Simulation summary

At the r2SCAN level, Zr3TiMn8 [P3m1] shows a Zr 4d projected DOS at the Fermi level (states/eV per Zr atom) of 0.48, a Ti 3d projected DOS at the Fermi level (states/eV per Ti atom) of 0.63 and a Mn 3d projected DOS at the Fermi level (states/eV per Mn atom) of 0.33.